Calculated properties

PET-MAD-S 1.6 (machine-learned potential) gives Al substituting for As in Sn2AsTe (space group R3m) (1 in 7) a substitutional energy of 0.87 eV.
HSE06 gives tetragonal Sr4Pt2Cd6Al7Ga (space group I-42m) a calculated band gap of 0.00 eV.
HSE06 predicts that Li substituting for W in WP2 (space group Cmc21) (1 in 12) has a density of electronic states g(E) within roughly 0.4 eV on either side of the Fermi level of 0.144 states/eV per atom.
PBEsol predicts that gold incorporated on the silicon sublattice in tetragonal Ba3SiO5 (space group I4/mcm) (on 1 of 4 sublattice sites) has a substitutional energy of 10.88 eV.
HSE06 predicts that Rh5Ni (space group P4/mmm) (remark: doubtful: it includes the strain energy of another functional's geometry) has a formation energy per atom of 0.05 eV per atom.
PBEsol gives a (010)-oriented slab of Rb2NiS2 (around 11 Å in thickness, indices relative to the ordered structure's axes) a unit-cell parameter a of 3.437 Å, a b of 9.770 Å, an average distance from each atom to its closest neighbor of 2.602 Å and a vertical height h between the lowest and highest atoms of 9.697 Å.
r²SCAN predicts that Fe substituting for V in D022 VPd3 (space group I4/mmm) (1 in 8) has a unit-cell parameter a of 3.859 Å, a length of lattice vector c of 7.760 Å, an avg. dopant–NN distance (12 neighbors) of 2.746 Å and a relative change in volume per atom of 0.055 %.
PET-OMat-S (machine-learned potential) predicts that the neutral chromium vacancy in tetragonal CrFe2GaC (space group P4/mmm) (30-atom cell, chemical potentials of the pure elements) has a formation enthalpy of 1.26 eV.